Crystal & Space group & Theory & Result \\
\hline
Hf2Ti3Rh & R-3m & r2SCAN & density of states at the Fermi level with spin-orbit coupling 1.26 per eV per atom; spin-orbit-corrected cohesive energy E_coh 5.56 eV/atom \\
RhCu6Au2 & Amm2 & r2SCAN & density of states at the Fermi level with spin-orbit coupling 0.35 per eV per atom \\
YbCmO4 & R-3m & r2SCAN & density of states at the Fermi level with spin-orbit coupling 0.66 per eV per atom \\
BaMgAu & P-62m & r2SCAN & density of states at the Fermi level with spin-orbit coupling 0.73 per eV per atom \\
ScCuAuGa & F-43m & r2SCAN & density of states at the Fermi level with spin-orbit coupling 0.36 per eV per atom \\
Ti4Sb2P & Pbam & r2SCAN & density of states at the Fermi level with spin-orbit coupling 0.80 per eV per atom \\
Ca2Pt4Zn5 & Fmmm & r2SCAN & density of states at the Fermi level with spin-orbit coupling 0.23 per eV per atom; spin-orbit-corrected cohesive energy E_coh 3.58 eV/atom \\
Hf2Ni3Zn2 & R-3m & r2SCAN & density of states at the Fermi level with spin-orbit coupling 0.42 per eV per atom; spin-orbit-corrected cohesive energy E_coh 4.47 eV/atom \\
Au5In2Sb2 & P-1 & r2SCAN & density of states at the Fermi level with spin-orbit coupling 0.37 per eV per atom \\
RuPt & R-3m & r2SCAN & density of states at the Fermi level with spin-orbit coupling 0.89 per eV per atom; spin-orbit-corrected cohesive energy E_coh 5.63 eV/atom \\
Sc4SnBiO & Cmcm & r2SCAN & density of states at the Fermi level with spin-orbit coupling 0.58 per eV per atom \\
La3RhPt & P21/m & r2SCAN & density of states at the Fermi level with spin-orbit coupling 0.77 per eV per atom; spin-orbit-corrected cohesive energy E_coh 5.22 eV/atom \\
Ca2Ir3PdSn4 & P-4m2 & r2SCAN & density of states at the Fermi level with spin-orbit coupling 0.64 per eV per atom \\
YbFe2P2 & I4/mmm & r2SCAN & density of states at the Fermi level with spin-orbit coupling 0.95 per eV per atom \\
Hf6NiSi2 & P-62m & r2SCAN & density of states at the Fermi level with spin-orbit coupling 0.72 per eV per atom; spin-orbit-corrected cohesive energy E_coh 6.13 eV/atom \\
HfIr2Si2 & P4/nmm & r2SCAN & density of states at the Fermi level with spin-orbit coupling 0.45 per eV per atom; spin-orbit-corrected cohesive energy E_coh 6.53 eV/atom \\